1. removal of one neutral bromine atom from BBr3⁺ in vacuum to leave BBr2⁺: ωB97M-V//ωB97X-D3(BJ) (remark: not checked against measurements) ΔE_diss(0 K) 0.89 eV
2. removal of one neutral fluorine atom from HfF2Cl2⁺ in vacuum to leave HfFCl2⁺: ωB97M-V//ωB97X-D3(BJ) (remark: not checked against measurements) ΔE_diss(0 K) 3.17 eV